Simulation summary

## hexagonal WO3 [P6/mmm]
PET-MAD-S 1.6 (machine-learned potential) results
bulk modulus B0: 170 GPa
measured: WO3 (P21/c): bulk modulus 27 GPa

## SbScSe2Te [R3m]
PBE+D3(BJ) results
bulk modulus B0: 41 GPa

## Ag6AlSb [Pmm2]
MACE-MPA-0 (machine-learned potential) results
bulk modulus B0: 74 GPa

## Al4B3P7 [Cm]
PET-OMat-S+D3(BJ) (machine-learned potential) results
bulk modulus B0: 111 GPa

## PtNi2Si6 [P-3m1]
SevenNet-0 (machine-learned potential) results
bulk modulus B0: 157 GPa

## TlInPAs [Pmm2]
PBE results
bulk modulus B0: 47 GPa

## GaP [P6_3mc], on the lattice of InP
PBE results
bulk modulus B0: 19 GPa
measured: unstrained GaP (zincblende, F-43m): bulk modulus 87.4 GPa (EXAFS)

## RePt9 [P-6m2]
PET-OMat-S (machine-learned potential) results
bulk modulus B0: 254 GPa

## Cu3Au-type Pt3Ni
MACE-MPA-0 (machine-learned potential) results
bulk modulus B0: 240 GPa

## HfWB [P3m1], on the lattice of HfWC
PET-OMat-S (machine-learned potential) results
bulk modulus B0: 234 GPa

## Pb3Ge13 [P3m1]
PET-OMat-S (machine-learned potential) results
bulk modulus B0: 46 GPa

## Re5As4 [I4/m]
PET-OMAD-S (machine-learned potential) results
bulk modulus B0: 141 GPa

## ScGaN2 [P4/mmm], at 6 GPa
SevenNet-0 (machine-learned potential) results
bulk modulus B0: 246 GPa

## TiN [F-43m]
PBEsol results
bulk modulus B0: 216 GPa
measured: TiN (Fm-3m): bulk modulus 292 GPa

## Li2Se [Fm-3m]
PW91 results
bulk modulus B0: 29 GPa

## Mo4S2Se3Te3 [P3m1]
PBE+D3(BJ) results
bulk modulus B0: 54 GPa

## GeSSe [P2_1/m]
PBE+D3(BJ) results
bulk modulus B0: 39 GPa

## Sn3PtS8 [P-3m1], on the lattice of Sn3PtSe8
rVV10 results
bulk modulus B0: 11 GPa

## Ga2AlPAs2 [P3m1]
PBEsol results
bulk modulus B0: 76 GPa

## NaSbO3 [Pm-3m]
MACE-MPA-0 (machine-learned potential) results
bulk modulus B0: 149 GPa

## CdI2-type HfSe2
LDA results
bulk modulus B0: 40 GPa

## Mg2Cd2HgTe5 [R3m]
PET-MAD-S 1.6 (machine-learned potential) results
bulk modulus B0: 37 GPa

## CdZn3SeTe3 [Pmm2]
RPBE results
bulk modulus B0: 39 GPa

## Al2PSb [P4/mmm]
PET-MAD-S 1.6 (machine-learned potential) results
bulk modulus B0: 80 GPa